Calculated properties

Calculations on a (100)-oriented slab of Au$_{5}$Pd$_{4}$ (thickness ≈ 8 Å, indexed as {110} in the underlying cubic cell, Ag substituted for the outermost Au) with DFT (PBEsol) yield a WF of 4.75 eV.

Calculations on LiSr2Fe2N3 (C2/c) with DFT (PBEsol) yield a DOS within ~0.4 eV of E$_{F}$ of 0.440 states/eV per atom and a largest single-site spin moment (m$_{max}$) of 1.655 μ_B.

Calculations on a (100) slab of tetragonal PdSrSi$_{3}$ (I4mm) (6.4 Å slab) with DFT (PBEsol) (remark: doubtful) yield a DOS within ~0.2 eV of E$_{F}$ of 0.445 states/eV per atom.

Calculations on a (11-20) slab of 1T-palladium diselenide (5.6 Å slab) with HSE06 hybrid DFT yield a calculated E$_{g}$ of 0.00 eV. Experimentally, bulk PdSe2 (distorted pyrite-type orthorhombic, Pbca) has a band gap of 0.4 eV.

Calculations on orthorhombic Pd$_{2}$Ge$_{3}$ (Pnma) with DFT (PBEsol) yield an atomic volume of 16.8 Å^3/atom.

With DFT (PBEsol), we obtain for ZrPtPd2 (P4/mmm) (remark: doubtful: the average over energy may be far from the value at the Fermi level itself, and can even change the other way) a DOS within ~0.4 eV of E$_{F}$ of 0.464 states/eV per atom.

With vdW-DF2, we obtain for Ge substituting for Si in LaRhSi (P213) (1 in 8) (remark: doubtful: it includes the strain energy of another functional's geometry) a ΔE$_{sub}$ of 0.22 eV.

With DFT (PBEsol), we obtain for a (10-10) slab of hexagonal AlFe$_{3}$Sc$_{2}$ (P6$_{3}$/mmc) (4.3 Å slab) a calculated E$_{g}$ of 0.00 eV.

Calculations on monoclinic Zn$_{3}$Cd$_{2}$S$_{5}$ (C2) with DFT (PBEsol) yield an atomic volume of 21.2 Å^3/atom.

Calculations on P$_{\mathrm{Si}}$ in hexagonal tungsten silicide (substitution level 1/18) with r2SCAN meta-GGA yield a ΔE$_{sub}$ of 1.28 eV.

Calculations on an isolated sheet of rhombohedral Sb$_{2}$S$_{2}$Te (R-3m) (1L) with rev-vdW-DF2 yield an IP of 6.13 eV.

With PET-OMAD-S (machine-learned potential), we obtain for orthorhombic InZnZr$_{2}$ (Pmmm) a lowest Γ-point phonon frequency excluding acoustic modes (imaginary reported as negative) of 106.4 cm-1.

Calculations on a (001) slab of monoclinic BiLuO$_{4}$ (P2/c) (10.8 Å slab) with HISS yield an IP of 9.14 eV.

Calculations on tetragonal Ag$_{2}$Au$_{2}$La (I4/mmm) with DFT-LDA yield a DOS within ~0.2 eV of E$_{F}$ of 0.423 states/eV per atom.

Calculations on a (11-20) slab of trigonal Cd$_{2}$MgSe$_{2}$Te (P3m1) (4.4 Å slab) with HSE06 hybrid DFT yield a ⟨d$_{NN}$⟩ of 2.573 Å, a film thickness t from the outermost nuclear positions of 3.088 Å and a shortest interatomic distance of 2.492 Å.

Calculations on monoclinic Ba$_{2}$SO$_{5}$ (C2) with DFT-LDA yield a directionally averaged hole effective mass (harmonic mean) of 1.757 m_0.